Task: estimate the r2SCAN result for intermetallic MgPd2 (Pnma).
Answer: highest mode slope 4.2 cm-1/GPa, highest mode Gruneisen parameter 1.88, least Gruneisen parameter of modes from 50 cm-1 1.2 and bulk modulus 127 GPa

Task: estimate the r2SCAN result for laurionite-type BrHOPb.
Answer: mean on site force constant (Pb) 87 N/m, mean on site force constant (O) 341 N/m, mean on site force constant (H) 276 N/m and mean on site force constant (Br) 31 N/m

Q: What does r2SCAN + spin-orbit coupling give for conduction electrons in barium fluoride BaF4 (P2_1/m)?
A: The Seebeck coefficient at 600 K (doping 1e+18 per cm³) is -880 μV/K, the Seebeck coefficient at 600 K (doping 1e+19 per cm³) is -682 μV/K, the Seebeck coefficient at 600 K (doping 1e+20 per cm³) is -483 μV/K and the Seebeck coefficient at 600 K (doping 1e+21 per cm³) is -282 μV/K.

Task: estimate the r2SCAN result for wurtzite-stannite Cu2MgS4Si.
Answer: percent change of axes for 1 percent of volume (a) 0.32, percent change of axes for 1 percent of volume (b) 0.39 and percent change of axes for 1 percent of volume (c) 0.30